First-principles data

Sr3HfTi2O9 in P-3m1, +3% biaxial strain in the (0001) plane, other dimensions held by DFT-PBEsol → elastic strain energy 26.99 meV atom⁻¹, mean in-plane normal stress in the tension-positive convention 11.21 GPa
NaTaSeS in P-6m2 by PET-OMAD-S+D3(BJ) (machine-learned potential) → E_form -1.20 eV per atom